First-principles data

formula & space group & theory & result \\
\hline
Au$_{2}$Mn$_{3}$Pd$_{3}$ & Pmmm & r²SCAN & Bader volume averaged over Mn sites 11.5 Å^3; Bader volume averaged over Pd sites 16.7 Å^3; Bader volume averaged over Au sites 19.6 Å^3 \\
CrH$_{2}$P$_{3}$O$_{10}$·2H$_{2}$O & P2/c & r2SCAN+U+rVV10 & 3d-projected electron count per Cr site in the occupied bands 4.0; band center ε_3d − E$_{VBM}$ of occupied Cr states -2.20 eV; 1s-projected electron count per H site in the occupied bands 0.4; band center ε_1s − E$_{VBM}$ of occupied H states -7.56 eV; 3p-projected electron count per P site in the occupied bands 1.1; band center ε_3p − E$_{VBM}$ of occupied P states -6.57 eV \\
CaPd3Te & P21/m & r²SCAN & cell volume per atom 19.7 Å³/atom \\
GePtZn & F$\bar{4}$3m & HSE & theoretical band gap 0.00 eV \\
Ca2Cu(AsO4)2·2H2O & P21/c & r²SCAN & K/G 1.91; v$_{l}$ 5.85 km/s; transverse elastic wave velocity v$_{t}$ 3.25 km/s; mean acoustic wave velocity 3.62 km/s; θ$_{D}$ 490 K; minimum lattice thermal conductivity κ$_{min}$ 1.4 W/m-K \\
Mo$_{6}$W$_{5}$Zr & Immm & r²SCAN & width of the hyperbolic frequency range 0.00 eV; mean interband ε″ (800–2500 nm) 36 \\
CaFeH$_{8}$Mg$_{2}$ & P$\bar{3}$m1 & HSE & theoretical lowest direct bandgap 4.18 eV; theoretical electronic band gap E$_{g}$ with SOC included 3.57 eV \\
Al$_{3}$MoRu$_{4}$ & P4/mmm & r²SCAN & plasma frequency 4.11 eV; Fermi velocity v$_{F}$ (rms) 5.25 ×10⁵ m/s; resistivity–mean free path product (ρλ) 17.0 ×10⁻¹⁶ Ω m²; minimum plasma energy ħω_p 3.47 eV; largest intraband plasma frequency 4.39 eV; resistivity–mean free path product along the best axis 15.4 ×10⁻¹⁶ Ω m² \\
Sc2Hf2O7 & C2/m & r²SCAN & electron effective mass at 11° from [101] 1.4 mₑ; m$_{e}$* along b 1.4 mₑ; conduction-band effective mass at 22° from the c axis 4.3 mₑ \\
CoCr$_{2}$Mn & F$\bar{4}$3m & r²SCAN & CIELAB lightness 80; a* coordinate in CIELAB color space 0.00; b* coordinate in CIELAB colour space 0.00; CIELAB chroma 0.00 \\
AsBa$_{2}$Pd$_{6}$Sb & R$\bar{3}$m & r²SCAN & V$_{zz}$(Ba) -2.53 ×10²¹ V/m²; Ba quadrupolar asymmetry parameter η$_{Q}$ 0.00; unsigned quadrupole coupling constant (QCC) of Ba 14.4 MHz; position of the highest-frequency peak in the barium NQR spectrum 7.21 MHz; V$_{zz}$(Sb) -9.19 ×10²¹ V/m²; Sb quadrupolar asymmetry parameter η$_{Q}$ 0.00 \\
GeRuSc & Pnma & r²SCAN & unsigned quadrupole coupling constant (QCC) of Ru 37.7 MHz; position of the highest-frequency peak in the ruthenium NQR spectrum 11.1 MHz; V$_{zz}$(Ge) 6.54 ×10²¹ V/m²; Ge quadrupolar asymmetry parameter η$_{Q}$ 0.13; unsigned quadrupole coupling constant (QCC) of Ge 31.0 MHz; position of the highest-frequency peak in the germanium NQR spectrum 5.16 MHz \\
Tl2Ag2ZrSe4 & C2/m & r2SCAN+rVV10 & Bader partial charge averaged over Tl sites 0.57 e; Bader partial charge averaged over Ag sites 0.23 e; Bader partial charge averaged over Zr sites 2.04 e; Bader partial charge averaged over Se sites -0.91 e \\
CaCl$_{6}$KNp & P$\bar{3}$1c & r2SCAN+U & cell volume per atom 32.9 Å³/atom \\
Ga$_{3}$MgPt$_{4}$Y$_{2}$ & P$\bar{4}$m2 & r²SCAN & E$_{f}$ -1.03 eV atom⁻¹ \\
C$_{16}$H$_{12}$N$_{4}$O$_{4}$Zn & C2/c & r2SCAN+rVV10 & theoretical lowest direct bandgap 3.26 eV \\
Ca$_{4}$Ga$_{2}$MgZn & R$\bar{3}$m & r²SCAN & CIELAB lightness 80; a* coordinate in CIELAB color space -3; b* coordinate in CIELAB colour space -6; CIELAB chroma 6 \\
Ca$_{3}$Cu$_{3}$Si & C2/m & r²SCAN & Bader volume averaged over Ca sites 15.6 Å^3; Bader volume averaged over Cu sites 27.0 Å^3; Bader volume averaged over Si sites 24.5 Å^3 \\
P$_{4}$Sc$_{3}$Ti & Cmmm & r²SCAN & (ρλ)_max (worst transport axis) 21.0 ×10⁻¹⁶ Ω m² \\
Y4CuPSe2 & P2/m & r²SCAN & mean interband ε″ (800–2500 nm) 22 \\
AgBPt$_{3}$ & R$\bar{3}$m & r²SCAN & Bader volume averaged over Pt sites 17.1 Å^3; Bader volume averaged over Ag sites 15.6 Å^3; Bader volume averaged over B sites 5.8 Å^3 \\
Br$_{2}$Ca$_{2}$Te & P$\bar{3}$m1 & r2SCAN+rVV10 & V$_{zz}$(Br) -4.36 ×10²¹ V/m²; Br quadrupolar asymmetry parameter η$_{Q}$ 0.00; unsigned quadrupole coupling constant (QCC) of Br 32.5 MHz; position of the highest-frequency peak in the bromine NQR spectrum 16.3 MHz \\
Au$_{2}$SnZr & I4/mmm & r²SCAN & density of states at the Fermi energy 0.41 per eV per atom \\
Ca$_{2}$FeRhSn$_{4}$ & Amm2 & r²SCAN & 5p-projected electron count per Sn site in the occupied bands 3.1; DOS-weighted average of E − E$_{F}$ over occupied Sn 5p states -2.96 eV \\